1. orthorhombic CsHfNaO3 (space group Cmcm): r2SCAN phonon free energy F_ph(50 K) 50 meV/atom, phonon free energy F_ph(100 K) 46 meV/atom, phonon free energy F_ph(200 K) 30 meV/atom, phonon free energy F_ph(298 K) 6 meV/atom, phonon free energy F_ph(600 K) -109 meV/atom, phonon free energy F_ph(1000 K) -318 meV/atom
2. monoclinic NiO4Ta (space group P2/c): r2SCAN+U phonon free energy F_ph(50 K) 70 meV/atom, phonon free energy F_ph(100 K) 69 meV/atom, phonon free energy F_ph(200 K) 61 meV/atom, phonon free energy F_ph(298 K) 47 meV/atom, phonon free energy F_ph(600 K) -33 meV/atom, phonon free energy F_ph(1000 K) -195 meV/atom
3. Mg8Pt4B (space group Fd-3m): r2SCAN phonon free energy F_ph(50 K) 37 meV/atom, phonon free energy F_ph(100 K) 34 meV/atom, phonon free energy F_ph(200 K) 16 meV/atom, phonon free energy F_ph(298 K) -12 meV/atom, phonon free energy F_ph(600 K) -139 meV/atom, phonon free energy F_ph(1000 K) -365 meV/atom
4. orthorhombic Fe2Si5V4 (space group Ibam): r2SCAN phonon free energy F_ph(50 K) 52 meV/atom, phonon free energy F_ph(100 K) 51 meV/atom, phonon free energy F_ph(200 K) 42 meV/atom, phonon free energy F_ph(298 K) 24 meV/atom, phonon free energy F_ph(600 K) -69 meV/atom, phonon free energy F_ph(1000 K) -251 meV/atom
5. monoclinic As2BaGeO8 (space group C2/m): r2SCAN phonon free energy F_ph(50 K) 75 meV/atom, phonon free energy F_ph(100 K) 73 meV/atom, phonon free energy F_ph(200 K) 63 meV/atom, phonon free energy F_ph(298 K) 47 meV/atom, phonon free energy F_ph(600 K) -39 meV/atom, phonon free energy F_ph(1000 K) -206 meV/atom
6. orthorhombic Cu2MgS4Si (space group Pmn2_1): r2SCAN phonon free energy F_ph(50 K) 45 meV/atom, phonon free energy F_ph(100 K) 42 meV/atom, phonon free energy F_ph(200 K) 28 meV/atom, phonon free energy F_ph(298 K) 4 meV/atom, phonon free energy F_ph(600 K) -109 meV/atom, phonon free energy F_ph(1000 K) -316 meV/atom
7. Sr5Bi2O2 (space group P4/mmm): r2SCAN+rVV10 phonon free energy F_ph(50 K) 26 meV/atom, phonon free energy F_ph(100 K) 20 meV/atom, phonon free energy F_ph(200 K) -5 meV/atom, phonon free energy F_ph(298 K) -41 meV/atom, phonon free energy F_ph(600 K) -194 meV/atom, phonon free energy F_ph(1000 K) -456 meV/atom
8. orthorhombic Ba2F8Zr (space group Pnma): r2SCAN phonon free energy F_ph(50 K) 45 meV/atom, phonon free energy F_ph(100 K) 42 meV/atom, phonon free energy F_ph(200 K) 28 meV/atom, phonon free energy F_ph(298 K) 4 meV/atom, phonon free energy F_ph(600 K) -109 meV/atom, phonon free energy F_ph(1000 K) -318 meV/atom
9. monoclinic CoNiO6Y2 (space group P2_1/c): r2SCAN+U phonon free energy F_ph(50 K) 65 meV/atom, phonon free energy F_ph(100 K) 64 meV/atom, phonon free energy F_ph(200 K) 57 meV/atom, phonon free energy F_ph(298 K) 42 meV/atom, phonon free energy F_ph(600 K) -41 meV/atom, phonon free energy F_ph(1000 K) -205 meV/atom
10. cubic Cu3Sb4Y3 (space group I-43d): r2SCAN phonon free energy F_ph(50 K) 24 meV/atom, phonon free energy F_ph(100 K) 19 meV/atom, phonon free energy F_ph(200 K) -3 meV/atom, phonon free energy F_ph(298 K) -37 meV/atom, phonon free energy F_ph(600 K) -185 meV/atom, phonon free energy F_ph(1000 K) -442 meV/atom
11. MgCdS2 (space group P3m1): r2SCAN phonon free energy F_ph(50 K) 38 meV/atom, phonon free energy F_ph(100 K) 34 meV/atom, phonon free energy F_ph(200 K) 17 meV/atom, phonon free energy F_ph(298 K) -10 meV/atom, phonon free energy F_ph(600 K) -135 meV/atom, phonon free energy F_ph(1000 K) -359 meV/atom
12. K4Ru2OCl10 (space group I4/mmm): r2SCAN+rVV10 phonon free energy F_ph(50 K) 35 meV/atom, phonon free energy F_ph(100 K) 30 meV/atom, phonon free energy F_ph(200 K) 10 meV/atom, phonon free energy F_ph(298 K) -21 meV/atom, phonon free energy F_ph(600 K) -158 meV/atom, phonon free energy F_ph(1000 K) -397 meV/atom
13. rhombohedral In4P4SZn (space group R3m): r2SCAN+rVV10 phonon free energy F_ph(50 K) 37 meV/atom, phonon free energy F_ph(100 K) 33 meV/atom, phonon free energy F_ph(200 K) 15 meV/atom, phonon free energy F_ph(298 K) -13 meV/atom, phonon free energy F_ph(600 K) -142 meV/atom, phonon free energy F_ph(1000 K) -370 meV/atom
14. trigonal FRhS (space group P3m1): r2SCAN+rVV10 phonon free energy F_ph(50 K) 51 meV/atom, phonon free energy F_ph(100 K) 49 meV/atom, phonon free energy F_ph(200 K) 38 meV/atom, phonon free energy F_ph(298 K) 18 meV/atom, phonon free energy F_ph(600 K) -81 meV/atom, phonon free energy F_ph(1000 K) -271 meV/atom
15. Cu2ZnSiTeS3 (space group Cm): r2SCAN phonon free energy F_ph(50 K) 38 meV/atom, phonon free energy F_ph(100 K) 35 meV/atom, phonon free energy F_ph(200 K) 17 meV/atom, phonon free energy F_ph(298 K) -10 meV/atom, phonon free energy F_ph(600 K) -136 meV/atom, phonon free energy F_ph(1000 K) -361 meV/atom
16. monoclinic CLa2N2O4Si (space group P2_1/c): r2SCAN phonon free energy F_ph(50 K) 86 meV/atom, phonon free energy F_ph(100 K) 84 meV/atom, phonon free energy F_ph(200 K) 75 meV/atom, phonon free energy F_ph(298 K) 58 meV/atom, phonon free energy F_ph(600 K) -27 meV/atom, phonon free energy F_ph(1000 K) -191 meV/atom
17. tetragonal AgLaOS (space group P4/nmm): r2SCAN phonon free energy F_ph(50 K) 35 meV/atom, phonon free energy F_ph(100 K) 30 meV/atom, phonon free energy F_ph(200 K) 10 meV/atom, phonon free energy F_ph(298 K) -20 meV/atom, phonon free energy F_ph(600 K) -155 meV/atom, phonon free energy F_ph(1000 K) -393 meV/atom
18. cubic Fe2O7Sc2 (space group Fd-3m): r2SCAN+U phonon free energy F_ph(50 K) 62 meV/atom, phonon free energy F_ph(100 K) 61 meV/atom, phonon free energy F_ph(200 K) 52 meV/atom, phonon free energy F_ph(298 K) 36 meV/atom, phonon free energy F_ph(600 K) -51 meV/atom, phonon free energy F_ph(1000 K) -223 meV/atom
19. trigonal Pt2Se3Tl (space group P-3m1): r2SCAN phonon free energy F_ph(50 K) 24 meV/atom, phonon free energy F_ph(100 K) 18 meV/atom, phonon free energy F_ph(200 K) -8 meV/atom, phonon free energy F_ph(298 K) -45 meV/atom, phonon free energy F_ph(600 K) -201 meV/atom, phonon free energy F_ph(1000 K) -468 meV/atom
20. RbCON4H (space group P-1): r2SCAN phonon free energy F_ph(50 K) 139 meV/atom, phonon free energy F_ph(100 K) 136 meV/atom, phonon free energy F_ph(200 K) 124 meV/atom, phonon free energy F_ph(298 K) 107 meV/atom, phonon free energy F_ph(600 K) 29 meV/atom, phonon free energy F_ph(1000 K) -118 meV/atom
21. hexagonal AsBa (space group P-62m): r2SCAN+rVV10 phonon free energy F_ph(50 K) 18 meV/atom, phonon free energy F_ph(100 K) 11 meV/atom, phonon free energy F_ph(200 K) -18 meV/atom, phonon free energy F_ph(298 K) -59 meV/atom, phonon free energy F_ph(600 K) -228 meV/atom, phonon free energy F_ph(1000 K) -512 meV/atom
22. cubic CuS8Sc5 (space group F-43m): r2SCAN phonon free energy F_ph(50 K) 41 meV/atom, phonon free energy F_ph(100 K) 38 meV/atom, phonon free energy F_ph(200 K) 24 meV/atom, phonon free energy F_ph(298 K) 1 meV/atom, phonon free energy F_ph(600 K) -113 meV/atom, phonon free energy F_ph(1000 K) -323 meV/atom
23. orthorhombic CaIn2S4 (space group Cccm): r2SCAN phonon free energy F_ph(50 K) 34 meV/atom, phonon free energy F_ph(100 K) 30 meV/atom, phonon free energy F_ph(200 K) 10 meV/atom, phonon free energy F_ph(298 K) -19 meV/atom, phonon free energy F_ph(600 K) -152 meV/atom, phonon free energy F_ph(1000 K) -387 meV/atom
24. AgScS2 (space group C2/m): r2SCAN phonon free energy F_ph(50 K) 34 meV/atom, phonon free energy F_ph(100 K) 29 meV/atom, phonon free energy F_ph(200 K) 8 meV/atom, phonon free energy F_ph(298 K) -23 meV/atom, phonon free energy F_ph(600 K) -159 meV/atom, phonon free energy F_ph(1000 K) -399 meV/atom
25. Ba(OH)I·4H2O (space group P-1): r2SCAN+rVV10 phonon free energy F_ph(50 K) 194 meV/atom, phonon free energy F_ph(100 K) 192 meV/atom, phonon free energy F_ph(200 K) 182 meV/atom, phonon free energy F_ph(298 K) 167 meV/atom, phonon free energy F_ph(600 K) 96 meV/atom, phonon free energy F_ph(1000 K) -39 meV/atom
26. wurtzstannite CdCu2GeS4: r2SCAN phonon free energy F_ph(50 K) 37 meV/atom, phonon free energy F_ph(100 K) 33 meV/atom, phonon free energy F_ph(200 K) 14 meV/atom, phonon free energy F_ph(298 K) -14 meV/atom, phonon free energy F_ph(600 K) -142 meV/atom, phonon free energy F_ph(1000 K) -371 meV/atom
27. monoclinic MnO7P2Sr (space group P2_1/c): r2SCAN+U phonon free energy F_ph(50 K) 87 meV/atom, phonon free energy F_ph(100 K) 86 meV/atom, phonon free energy F_ph(200 K) 77 meV/atom, phonon free energy F_ph(298 K) 61 meV/atom, phonon free energy F_ph(600 K) -19 meV/atom, phonon free energy F_ph(1000 K) -177 meV/atom
28. monoclinic C7H6N4Zn (space group C2/c): r2SCAN+rVV10 phonon free energy F_ph(50 K) 197 meV/atom, phonon free energy F_ph(100 K) 196 meV/atom, phonon free energy F_ph(200 K) 191 meV/atom, phonon free energy F_ph(298 K) 182 meV/atom, phonon free energy F_ph(600 K) 136 meV/atom, phonon free energy F_ph(1000 K) 38 meV/atom
29. rhombohedral AlAsGaSb (space group R3m): r2SCAN+rVV10 phonon free energy F_ph(50 K) 35 meV/atom, phonon free energy F_ph(100 K) 30 meV/atom, phonon free energy F_ph(200 K) 11 meV/atom, phonon free energy F_ph(298 K) -19 meV/atom, phonon free energy F_ph(600 K) -151 meV/atom, phonon free energy F_ph(1000 K) -386 meV/atom
30. monoclinic O4Rb2Zn3 (space group C2/c): r2SCAN phonon free energy F_ph(50 K) 46 meV/atom, phonon free energy F_ph(100 K) 43 meV/atom, phonon free energy F_ph(200 K) 28 meV/atom, phonon free energy F_ph(298 K) 3 meV/atom, phonon free energy F_ph(600 K) -111 meV/atom, phonon free energy F_ph(1000 K) -321 meV/atom
31. alpha-SSn (space group Pnma): r2SCAN+rVV10 phonon free energy F_ph(50 K) 26 meV/atom, phonon free energy F_ph(100 K) 21 meV/atom, phonon free energy F_ph(200 K) -3 meV/atom, phonon free energy F_ph(298 K) -38 meV/atom, phonon free energy F_ph(600 K) -188 meV/atom, phonon free energy F_ph(1000 K) -447 meV/atom
32. monoclinic NiO7P2Sr (space group P2_1/c): r2SCAN+U phonon free energy F_ph(50 K) 89 meV/atom, phonon free energy F_ph(100 K) 88 meV/atom, phonon free energy F_ph(200 K) 79 meV/atom, phonon free energy F_ph(298 K) 65 meV/atom, phonon free energy F_ph(600 K) -12 meV/atom, phonon free energy F_ph(1000 K) -166 meV/atom